First-principles data

crystal & symmetry & system & method & remark & result \\
\hline
lone Mn ad-atom on Cu(100) & - & - & DFT (PBEsol) & the same calculation in r2SCAN+rVV10 missed its lab check on barriers & hopping barrier along the easiest diffusion direction 0.501 eV; exchange diffusion barrier with a surface atom 0.916 eV \\
wet-etch step in which HF in water breaks the Sn-O bond of the SnO$_{2}$ cluster model Sn(OH)$_{2}$F-OSn(OH)$_{3}$ & - & microsolvated by 3 extra waters, 1 mol/L etchant, metal binds the entering ligand first & LC-ωPBE-D3(BJ)/SMD//B3LYP-D4 & this method missed its lab check; rough, as its top isn't a saddle; the metal has fewer neighbors than in many solids, so may react far more easily than its film; the metal may hold too few waters; ωB97M-V's barriers on metals are below measured ones; forms with a further bridge, which can be much lower, were left out & overall free-energy barrier ΔG‡ (25 °C, largest climb from the reactants or any earlier minimum) 58.6 kJ mol⁻¹; decadic logarithm of the Eyring–Polanyi rate per bond in s⁻¹ at 25 °C with etchant at 1 mol dm⁻³ 2.5 \\
thermal ALD of Mo on Mo(110) from MoCp(CO)2(NO), then O3, then H2 & - & doses: 10 Pa for 2 s then 100 Pa for 10 s then 100 Pa for 10 s, with 5 s purges & a mean-field microkinetic model on optB88-vdW//rev-vdW-DF2 (worse than guessing on published processes) & this model missed its lab check; the model has no sink for the precursor's carbon, so any that stays limits growth; saturation is unsure, as dense layers rebuild the surface; self-limited growth, with solid MoO2 favoured & net growth per cycle (GPC) of Mo at 300 °C 0.88 atoms/nm² \\
electron-impact fragmentation of GaH(OH)$_{2}$ gas into the positive ion GaH(OH)⁺ and the negative ion OH⁻ & - & - & CCSD(T)//ωB97X-D3(BJ) & not checked against measurements & E$_{th}$ (thermochemical, 0 K) 10.06 eV \\
low-density amorphous structure of InGaZnO$_{4}$ at 4.75 grams per cubic centimetre & - & O atom (bonded to 1 In, 1 Ga and 1 Zn; 2.73 Å from the defect) at interstitial H (charge +1; as a hydroxyl; nearest metals In at 2.6 Å, In at 2.6 Å, Zn at 2.8 Å, In at 2.8 Å and Zn at 3.0 Å) & HSE06 on r2SCAN geometries & such values missed their lab check; a learned potential made the glass; the sign means little, as η is near 1 & oxygen-17 quadrupolar coupling C_Q -4.55 MHz \\
AlN(10$\bar{1}$0) surface terminated by one OH per top-layer Al and one H per top-layer N & - & reaction O-H* + Hf(NMe2)4 → O-Hf(NMe2)3* + HNMe2 (first ligand exchange), surface cell area 0.93 nm² & ωB97M-V//r2SCAN+rVV10 & not checked against measurements & adsorption energy of the reactant before it reacts (negative values mean binding) -1.42 eV; reaction energy with both reactants and products at infinite separation -1.61 eV; reaction energy ΔE, separated reactants → separated products, at the most favorable site found -1.95 eV; reaction energy excluding product desorption (separated reactants to adsorbed products) -2.82 eV; E$_{des}$ of the gaseous product 1.21 eV \\
an isolated pair of neutral Mo and Hg atoms & - & lowest electronic state found, relative to the separate atoms & scalar-relativistic MP2 & not checked against measurements & E$_{int}$ at R = 0.8 Å 727.7 eV; E$_{int}$ at R = 0.9 Å 440.4 eV; E$_{int}$ at R = 1 Å 273.7 eV; E$_{int}$ at R = 1.1 Å 174.5 eV; E$_{int}$ at R = 1.2 Å 113.8 eV; E$_{int}$ at R = 1.3 Å 75.74 eV \\
hydroxylated m-ZrO$_{2}$($\bar{1}$11) surface (4.5 bridging OH/nm²) & - & reaction O-H* + HfCp(OMe)3 → O-Hf(C5H5)(OMe)2* + MeOH (HfCp(OMe)3 = (cyclopentadienyl)trimethoxohafnium), 1.33 nm² surface unit cell & rev-vdW-DF2//r2SCAN+rVV10 & not checked against measurements & ΔE$_{rxn}$ (separated reactants → adsorbed products) -2.61 eV; reaction energy to the fully separated products, referenced to the separated reactants -2.16 eV; product desorption energy 0.45 eV \\
an isolated pair of neutral Ni and Kr atoms & - & lowest electronic state found, head-on collision, by centre-of-mass energy & scalar-relativistic r2SCAN & not checked against measurements & closest-approach distance at 1 eV 2.010 Å; closest-approach distance at 3 eV 1.745 Å; closest-approach distance at 10 eV 1.498 Å; closest-approach distance at 30 eV 1.265 Å; closest-approach distance at 100 eV 1.008 Å; closest-approach distance at 300 eV 0.799 Å \\
cleavage of HCO* into CO* and H* on Rh(111) with 6.0 CO per nm² preadsorbed & - & 1.01 nm² surface supercell & optB88-vdW//rev-vdW-DF2 & not checked against measurements & energy of reaction with all species adsorbed separately -0.83 eV \\
oxygen atom transfer between RuOF₄ and CO to give RuF₄ and CO₂ in the gas phase & - & - & ωB97M-V//ωB97X-D3(BJ) & this method missed its lab check on transition metals' reaction enthalpies & enthalpy change from reactants to products at 298 K -230.7 kJ mol⁻¹; ΔG of reaction at 100 °C and 1 bar -238.7 kJ mol⁻¹; ΔG of reaction at 200 °C and 1 bar -240.7 kJ mol⁻¹; ΔG of reaction at 300 °C and 1 bar -242.5 kJ mol⁻¹; ΔG of reaction at 400 °C and 1 bar -244.3 kJ mol⁻¹ \\
amorphous Ga-Zn-O with Ga:Zn = 5:1 & - & Ga atom (bonded to 5 O at 1.84 to 2.25 Å), sample 1, generated by quenching, no defect introduced & DFT (r2SCAN) & such values missed their lab check; a learned potential made the glass & C_Q(⁷¹Ga) 17.0 MHz; asymmetry parameter η of the electric field gradient tensor 0.36 \\
gaseous Ru(Me-amd)(CO)2 & - & name: dicarbonyl(N,N'-dimethylacetamidinato)ruthenium & ωB97M-V//ωB97X-D3(BJ) & - & change in anion energy upon geometry optimization from the neutral structure -0.17 eV \\
CH$_{3}$CHCH$_{2}$ on (110)-oriented tetragonal MoSi$_{2}$ with a mixed Mo/Si terminating layer & - & - & rev-vdW-DF2 & this method missed its lab check on binding energies & adsorption free energy in the harmonic approximation at 200 °C and 10 Pa 0.11 eV; adsorption free energy in the harmonic approximation at 300 °C and 10 Pa 0.39 eV; adsorption free energy in the harmonic approximation at 400 °C and 10 Pa 0.68 eV \\
Si(100) (2×1) reconstructed surface with every dimer atom capped by one H & - & reaction Si-H* + RuO4 → Si-(RuO4·H)*, 1.18 nm² surface unit cell & r2SCAN+rVV10 & not checked against measurements & reaction energy before product desorption, relative to the separated reactants, with the surface annealed -3.10 eV \\
β-Si$_{3}$N$_{4}$ & - & $\mathrm{O_{i}}$, chemical potentials referenced to the elemental phases & hybrid DFT (HSE06) & a lower state may be missing; not checked against measurements & ΔH$_{f}$ (E$_{F}$ = E$_{VBM}$ + E$_{g}$/2) 1.09 eV; ground-state defect charge for E$_{F}$ − E$_{V}$ = E$_{g}$/2 -2 e; defect formation energy of the +2 charge state for E$_{F}$ at the valence band edge 1.72 eV; defect formation energy of the +1 charge state for E$_{F}$ at the valence band edge 1.73 eV; defect formation energy of the 0 charge state for E$_{F}$ at the valence band edge 1.80 eV; defect formation energy of the -2 charge state for E$_{F}$ at the valence band edge 6.86 eV \\
gaseous Mg(O2CH)2 & - & name: bis(formato)magnesium & ωB97M-V without VV10//ωB97X-D3(BJ) & not checked against measurements & isotropic static electronic polarizability 7.41 Å³ \\
clean W(110) surface & - & reaction [C4H10O3P]H* + MoO2Cl2 → [C4H10O3P]MoOCl2(OH)* at a full inhibitor layer of butylphosphonic acid (bound by BuPO3H2 → PC4H10O3* + ½ H2; 5.4 per nm²), surface cell area 1.48 nm², p = 10 Pa & transition-state theory on optB88-vdW//r2SCAN+rVV10 & not checked against measurements; the adsorbed precursor is ionized, so this holds only at about one per cell; with estimated vibrations & Arrhenius activation energy E$_{a}$ with the adsorbed state as initial state, T = 400 °C 0.87 eV; log10 k$_{fwd}$ (k$_{fwd}$ in s⁻¹, adsorbed reactant) at 400 °C 5.1; log10 of the site-normalized forward reaction rate in s⁻¹ at 400 °C, treating the reaction as irreversible 0.2 \\
isolated neutral Ar–In atom pair & - & lowest-lying state found, central collision (b = 0), energy in the centre-of-mass frame & scalar-relativistic Hartree-Fock & not checked against measurements & closest-approach distance at 1000 eV 0.589 Å; closest-approach distance at 3000 eV 0.3976 Å \\
the gas-phase dissociation RhClBr2 → RhBr2 + Cl & - & - & r2SCAN-D4//ωB97X-D3(BJ) & not checked against measurements; a ground state's spin is unsure & BDE at 0 K 2.42 eV \\
La,W-codoped polar orthorhombic HfO$_{2}$ (Pca2₁) with 6.25% La and 3.12% W on the cation sites & - & σ = 0, one Hf$_{29}$La$_{2}$WO$_{64}$ SQS supercell, coherent polarization reversal with polar/spacer layer exchange & DFT (PBEsol) & the same calculation in r2SCAN+rVV10 missed its lab check; another path to the same state is lower; real films switch at far lower fields & intrinsic switching field from the maximum slope of the energy path, forward 11.2 MV/cm; backward intrinsic coercive field (maximum-slope estimate from the switching path) 12.3 MV/cm \\
the gas-phase reaction NbCl5 + H2 → NbHCl4 + HCl & - & - & CCSD(T)//PBE0-D3(BJ) & not checked against measurements & single-step enthalpy barrier at 298 K from separated reactants 109.9 kJ mol⁻¹ \\
the reaction C2* → 2 C* on Al-terminated Al3Ti(110) & - & - & rev-vdW-DF2 & the saddle has no imaginary mode on a rigid slab & stretched C–C distance of the dissociating bond in the transition state 2.23 Å; net Bader charge of the adsorbate at the transition state -3.77 e; change in forward activation energy on including zero-point energy -0.02 eV \\
Pd & #225 & glide on (111) with slip vector 1/6[11$\bar{2}$], biaxially stretched by 2% in the plane & RPBE on r2SCAN geometries & not checked against measurements & γ$_{usf}$ with in-plane atomic positions held fixed and relaxation along the plane normal 221 mJ/m²; generalized stacking fault energy (GSFE) at the end of the slip path, relaxed only normal to the fault plane 141 mJ/m² \\
the gas-phase dissociative electron attachment e⁻ + AsOCl3 → AsCl3 + O⁻ & - & - & CCSD(T)//ωB97X-D3(BJ) & not checked against measurements & E$_{th}$ (thermochemical, 0 K) 1.74 eV \\
near-interfacial V_O in an amorphous HfO$_{2}$/InGa$_{3}$Zn$_{2}$O$_{8}$ bilayer, both layers amorphous & - & 4.1 Å from interface 1 in a-InGa$_{3}$Zn$_{2}$O$_{8}$, coordinated by 1 Ga and 2 In, E$_{F}$ at the a-InGa$_{3}$Zn$_{2}$O$_{8}$ VBM, chemical potential referenced to O$_{2}$ molecules & hybrid DFT (HSE06) & one site in one model; not checked against measurements & E$_{form}$(q = +1) 0.73 eV; E$_{form}$(q = 0) 3.48 eV \\
GeO$_{2}$-covered Ge(111) & - & O atom (bonded to 2 Ge at 1.74 to 1.75 Å with an angle of 129°; 4.6 Å into the amorphous GeO2 from the interface) in a stack & PBEsol ΔSCF on HSE06 geometries & atoms' shifts narrowly missed their lab check; one small model of the interface & O 1s binding energy shift relative to the average inside the amorphous GeO$_{2}$ -0.03 eV; initial-state contribution to the O 1s core-level shift relative to the mean line inside the amorphous GeO$_{2}$ 0.05 eV; O 1s binding-energy shift due to final-state effects (reference: average line inside the amorphous GeO$_{2}$ film) -0.08 eV \\
H/Ge(110) surface, H-covered everywhere but the reaction site & - & reaction GeH4(g) → GeH3* + H* (dissociative adsorption) at two bonded surface atoms (bare Ge and bare Ge), surface cell area 1.36 nm² & HSE06-D3(BJ)//r2SCAN+rVV10 & r2SCAN+rVV10 missed its lab check on barriers & activation energy from the adsorbed state 0.84 eV; transition-state energy relative to the separated reactants 0.40 eV; ΔE‡_rev 2.29 eV; overall kinetic barrier (largest cumulative energy climb between any state and a later one) 0.84 eV \\
SiO$_{2}$ (amorphous, dried, strained and exposed Si, free OH: 1.4/nm²) & - & surface Si atom (bonded to 4 O, and to N of the adsorbate; 1.4 Å below the adsorbate-free surface's top heavy atom) beside intact adsorbed SiH3(NiPr2), at a coverage of 0.69/nm² & HSE06 ΔSCF on r2SCAN+rVV10 geometries & its lab check passed, but had no case like this; one small patch, and a learned potential made the glass; the surface is metastable, as it has a lower form; at best metastable, as a reacted form is lower & silicon 2p3/2 ionisation energy referred to the adsorbate-free surface's vacuum level after calibration against a single measured line 109.14 eV; Si 2p3/2 CLS relative to the substrate component 0.28 eV \\
isolated neutral Ne–Fe atom pair & - & lowest state found, referenced to the free atoms & scalar-relativistic PBE0 & not checked against measurements & E$_{int}$ at R = 1 Å 43.89 eV; E$_{int}$ at R = 1.1 Å 27.74 eV; E$_{int}$ at R = 1.2 Å 17.68 eV; E$_{int}$ at R = 1.3 Å 11.14 eV; E$_{int}$ at R = 1.4 Å 6.960 eV; E$_{int}$ at R = 1.5 Å 4.427 eV \\
Ca-Ti co-doped wurtzite AlN with 4.17% Ca and 4.17% Ti on the cation sites & - & zero pressure, one Al$_{44}$Ca$_{2}$Ti$_{2}$N$_{48}$ SQS, single-domain state & DFT (PBEsol) & the same calculation in r2SCAN+rVV10 missed its lab check & piezoelectric charge constant d33 7.8 pm/V; piezoelectric charge constant d31 -3.1 pm/V; piezoelectric charge constant d15 -3.3 pm/V; effective piezoelectric coefficient d33,f of a clamped film along c 5.53 pm/V \\
bare monoclinic-phase HfO$_{2}$ ($\bar{1}$11) substrate & - & Si atom (bonded to 2 N and 2 C) of intact adsorbed SiMe2(NMe2)2, at a coverage of 0.76/nm² & r2SCAN ΔSCF on r2SCAN+rVV10 geometries & not checked against measurements; at best metastable, as a reacted form is lower & Si 2p3/2 binding energy shift with respect to Si bound to 2 N and 2 C in gas-phase bis(dimethylamino)dimethylsilane 0.83 eV; initial-state part of the Si 2p3/2 shift (relative to Si bonded to 2 N and 2 C in gaseous SiMe2(NMe2)2) 1.92 eV; final-state (screening) part of the Si 2p3/2 shift (relative to Si bonded to 2 N and 2 C in gaseous SiMe2(NMe2)2) -1.09 eV \\